| formula | space group | system | theory | remark | f_res,min from the phonon scattering phase shifts, sharp or broad resonance [THz] |
|---|---|---|---|---|---|
| beta-SiC | - | Mn incorporated on the C sublattice, defect charge +1, spin moment 2 μB, off-center Mn in a vacancy-interstitial-like configuration | r2SCAN + T-matrix | not checked against measurements; the defect's scattering is probably a little low; a charged defect's resonance can depend on the cell's size; leaves out scattering by the defect's spin or reorientation | 4.8 |
| wurtzite AlN | P63mc, hexagonal | Cr interstitial defect, +3 charge state with 3 unpaired e⁻ | r2SCAN + T-matrix | not checked against measurements; the defect's scattering is probably a little low; a charged defect's resonance can depend on the cell's size; leaves out scattering by the defect's spin or reorientation | 4.6 |
| ZB InAs | - | F interstitial defect, charge state -1 | r2SCAN + T-matrix | not checked against measurements; the defect's scattering is probably a little low; a charged defect's resonance can depend on the cell's size; the host's gap nearly or wholly closes in this functional | 1.5 |
| cubic BN | F-43m, cubic | H interstitial defect, charge state +1 | HSE06 (partly with r2SCAN force constants) + T-matrix | not checked against measurements; the defect's scattering is probably a little low; a charged defect's resonance can depend on the cell's size; from a small supercell, whose images affect the defect strongly; rough, as an atom is too loosely held to be harmonic | 8.3 |
| rutile SnO2 | P42/mnm, tetragonal | Au incorporated on the Sn sublattice, charge state +1 | PBEsol (partly with r2SCAN force constants) + T-matrix | not checked against measurements; the defect's scattering is probably a little low; a charged defect's resonance can depend on the cell's size | 3.9 |
| zinc-blende BP | F-43m, cubic | Ti incorporated on the B sublattice, relaxed off-site Ti configuration, +1 charge state | r2SCAN + T-matrix | not checked against measurements | 4.7 |
| cubic MgO | Fm-3m, cubic | Ti incorporated on the Mg sublattice, charge state +2 | r2SCAN + T-matrix | not checked against measurements; the defect's scattering is probably a little low; a charged defect's resonance can depend on the cell's size | 11 |
| zinc-blende GeSi | F-43m | Fe on Si's site, ordered model, charge -2, 4 unpaired electrons | r2SCAN + T-matrix | not checked against measurements; leaves out scattering by the defect's spin or reorientation; the real, disordered material conducts heat much less well | 2.2 |
| rhombohedral ZnInGaO4 | R3m, rhombohedral | Co incorporated on the Ga sublattice, ordered supercell, q = 0, 2 unpaired spins | HSE06 (partly with r2SCAN force constants) + T-matrix | not checked against measurements; leaves out scattering by the defect's spin or reorientation; the real, disordered material conducts heat much less well | 5.4 |
| diamond cubic Si | - | substitutional I impurity, charge state +2, 1 unpaired electron | HSE06 (partly with r2SCAN force constants) + T-matrix | not checked against measurements; leaves out scattering by the defect's spin or reorientation; from a small supercell, whose images affect the defect strongly | 2.2 |
| alpha-Al2O3 | - | Be incorporated on the Al sublattice, relaxed off-site Be configuration, -1 charge state | r2SCAN + T-matrix | not checked against measurements; the defect's scattering is probably a little low; a charged defect's resonance can depend on the cell's size | 6.9 |